gaseous Hf(allyl)(NMe2)3, name: (allyl)tris(dimethylamido)hafnium by ωB97X-D3(BJ) => smallest N-Hf-allyl angle 102 degrees, largest N-Hf-allyl angle 130 degrees